compound; space group; case; functional; remark; result
hydroxylated α-Al2O3(1-102), with 4.1 terminal OH and 4.1 bridging OH per nm²; -; "surface Al atom (bonded to 5 O, and to O of the adsorbate; 1.6 Å below the adsorbate-free surface's top heavy atom) beside intact adsorbed acetylacetone (enol), coverage 0.82 per nm²"; r2SCAN ΔSCF on r2SCAN+rVV10 geometries; at best metastable, as a reacted form is lower; "core-level Al 2p3/2 binding-energy shift (relative to the substrate's own line) 0.10 eV; initial-state part of the Al 2p3/2 shift (relative to the substrate's own line) 0.00 eV; final-state (screening) part of the Al 2p3/2 shift (relative to the substrate's own line) 0.10 eV"
Ga-doped polar orthorhombic ZrO2 (Pca2₁) with Ga on 6.25% of cation sites and charge-compensating vacancies on 1.56% of O sites; -; -3% biaxial strain relative to the polar phase's (001) plane, lowest-energy orientation for this phase, one Zr30Ga2O63 SQS cell; r2SCAN+rVV10; not checked against measurements; energy relative to the polar Pca21 film -56.5 meV per formula unit
H transfer from adsorbed SiH3Br to the Mo/Si-terminated tetragonal MoSi2(110) surface to give SiH2Br* and H*; -; -; harmonic transition-state theory on optB88-vdW//rev-vdW-DF2; "the same calculation in rev-vdW-DF2 missed its lab check on barriers; it probably has a faster way to split; the saddle is mainly another motion than the bond's breaking; further bonds break past the saddle"; "log10 of the forward rate constant in s⁻¹ (200 °C) 8.1; log10 of the forward rate constant in s⁻¹ (300 °C) 9.0; log10 of the forward rate constant in s⁻¹ (400 °C) 9.7; log10 of the backward rate constant in s⁻¹ (300 °C, per site at unit coverages) 8.4; log10 of the reaction probability per collision from the gas (300 °C) 0.0"
hydrogen at a Σ = 7 (111) twist boundary in an fcc copper bicrystal; -; 1 solute atom per 1.16 nm²; DFT (r2SCAN); only its sign was checked against measurements; "Rice-Wang change in the work of separation per solute atom (negative if embrittling) (solute at its most stable site on either fracture surface) -0.61 eV; change in the work of separation per area (solute at its most stable site on either fracture surface) -0.08 J/m²"
amorphous Si4O5N2; -; reaction Si-O + H2 → Si-H + H-O of one molecule with one Si-O bond, at one 1.65 Å bond picked as typical, with the attacked Si bonded to 2 O and 2 N, and the leaving O to 2 Si at an angle of 139° to the bond; r2SCAN on r2SCAN+rVV10 geometries; "the same calculation in r2SCAN+rVV10 missed its lab check on reaction energies; a learned potential made the glass"; reaction energy (from the free gas and the empty glass, negative if favourable) 2.11 eV
CoSi2; Fm-3m; Rh randomly substituted for Co, 2.9 defects per 100 lattice sites, i.e. 9% of the Co sublattice; DFT (PBEsol); -; "density 5.18 g/cm³; volume change from the perfect crystal with as many sites (uncertain by 0.5 points or more) 1.6 %"
a single Sb adatom at a B step (with a triangular microfacet) of Rh(111); -; -; transition-state theory on RPBE with PBEsol's prefactor; the same calculation in r2SCAN+rVV10 missed its lab check on barriers; "rate per path of hopping on the terrace (25 °C) 3.3e+08 s⁻¹; rate per path of hopping on the terrace (100 °C) 1.9e+09 s⁻¹; rate per path of hopping on the terrace (250 °C) 1.4e+10 s⁻¹; rate per path of hopping on the terrace (400 °C) 4.3e+10 s⁻¹"
amorphous indium zinc oxide with an atomic In:Zn ratio of 1:5; -; "O atom (bonded to 4 Zn; 2.93 Å from the defect) at an O vacancy holding two H (charge 0; as two H on metals; the missing O was bonded to 4 Zn; nearest metals Zn at 1.9 Å, Zn at 1.9 Å, Zn at 2.3 Å, Zn at 2.4 Å and Zn at 3.1 Å)"; DFT (r2SCAN); "such values missed their lab check; a learned potential made the glass"; "quadrupole coupling C_Q of ¹⁷O 2.04 MHz; field-gradient asymmetry η 0.45"
InGaZnO4 (R3m) with Ta on 4% of the In sites (4.9×10²⁰ cm⁻³); -; crystal with Ga and Zn in separate layers, periodic array of neutral dopants, at the undoped r2SCAN lattice, no spin-orbit coupling; TASK on r2SCAN geometries; "not checked against measurements; the mass is rough, as the band is strongly mixed"; band velocity relative to the undoped band's (corrected for the array's band folding, at the Fermi surface) 0.70
Hf–O bond cleavage in Hf(OH)3-OHf(OH)3 (a cluster model of HfO2) by HF in aqueous solution; -; plus 6 explicit H2O, etchant conc. 1 M, route beginning with attachment of the incoming group to the metal; PBE0-D3(BJ)/SMD//B3LYP-D4; "this method missed its lab check; includes the metal's uptake of water; the metal may hold too few waters; forms with a further bridge, which can be much lower, were left out"; "Gibbs energy of the reactant complex relative to the separated reactants (25 °C) -100.1 kJ/mol; Gibbs energy of the first transition state relative to the separated reactants (Hf-F forms, 25 °C) -71.7 kJ/mol; Gibbs energy of the intermediate relative to the separated reactants (with the bond whole and a new group other than water on the metal, 25 °C) -135.3 kJ/mol; Gibbs energy of the second transition state relative to the separated reactants (Hf-O breaks, 25 °C) -79.8 kJ/mol; Gibbs energy of the product complex relative to the separated reactants (25 °C) -120.7 kJ/mol"
fluorinated monoclinic HfO2(-111) surface (18.3 F/nm²); -; "surface F atom (bonded to Hf, and to Ta of the adsorbate; 0.1 Å above the adsorbate-free surface's top heavy atom) beside intact adsorbed TaCl5, 0.76 nm⁻² coverage"; r2SCAN on r2SCAN+rVV10 geometries; "the surface is metastable, as it has a lower form; partly dissociated, with a bond stretched by over 18%; a bond of the surface opens"; "Bader charge of F (ground state) -0.74 e; Bader charge of F (with the core hole, counting its charge) -0.02 e"
TaSi2; P6222; interstitial sulfur diffusion, kick-out configuration with S in place of Si at the energy minimum, transport along the fastest axis [001], H2S/H2 atmosphere with 1 bar of each gas, hypothetical dilute solution with no compound forming; RPBE + harmonic transition-state theory on rescaled r2SCAN geometries and vibrations; "not checked against measurements; one saddle of the network is mostly a move of host atoms, with an assumed prefactor; reaching this path from the most stable site may cost more"; "log10 of the permeability in atoms/(m s) (100 °C) -62.0; log10 of the permeability in atoms/(m s) (400 °C) -25.8; log10 of the permeability in atoms/(m s) (800 °C) -8.9"